Calculated properties

| crystal | symmetry | system | functional | remark | result |
|---|---|---|---|---|---|
| Sc5Cu5O13 | P1 | - | HSE06 | doubtful | theoretical largest energy gap near the Fermi level 0.598 eV; theoretical gap between the highest occupied and lowest unoccupied levels 0.508 eV |
| Hg2Zn4SeTe5 | P3m1 | O_i (q = 0) center, 36-atom cell | revM06 | - | theoretical largest energy gap near the Fermi level 2.368 eV; theoretical gap between the highest occupied and lowest unoccupied levels 2.368 eV |
| SnN2 | Pa-3 | - | r2SCAN | - | theoretical largest energy gap near the Fermi level 1.592 eV; theoretical gap between the highest occupied and lowest unoccupied levels 1.592 eV |
| potassium difluoroiodate | Pca2_1 | Ge_I center, 1 in 4 | ωB97X | doubtful | theoretical largest energy gap near the Fermi level 6.681 eV |